Calculated properties

compound	space group	case	theory	remark	spring constant along the S–C axis for each of the 3 nearest C atoms [eV/Å²]	bond-stretching force constant k between S and its 4th closest C atom [eV/Å²]
C	Fd-3m	S on C's site, charge +1, 1 unpaired electron	HSE06	from a small supercell, whose images affect the defect strongly; the force constants are rough	20.4	11.8